r2SCAN gives TlRa<sub>2</sub>PaO<sub>6</sub> (C2/m) a V/N of 17 Å³/atom. HSE06 gives NaSn2I5 (I4/mcm) a calculated min. direct gap of 1.92 eV. QSGW predicts that cubic HgF<sub>2</sub> has a minimum direct band gap (QSGW) of 5.84 eV. r2SCAN+rVV10 gives CsVO2 (I-42d) a ΔH<sub>f</sub> of -2.2 eV/atom. r2SCAN gives KPt2In (I-42d) a density ρ of 10.00 g cm⁻³, an energy relative to competing phases of 534 meV/atom, an atomization energy per atom of 3.57 eV/atom and a DOS at the Fermi level of 0.33 per eV per atom. r2SCAN gives NH4SnI5 (R3m) (no spin) a density ρ of 3.30 g cm⁻³ and an atomization energy per atom of 2.55 eV/atom. r2SCAN+U gives Ca2Ni3F12 (P312) a ΔH<sub>f</sub> of -2.8 eV/atom. HISS gives ordered RbHg<sub>0.5</sub>Zn<sub>0.5</sub>F<sub>3</sub> (Fm-3m) a calculated electronic band gap at the HISS level of 4.73 eV and a calculated HISS minimum direct gap minus fundamental gap of 0.00 eV.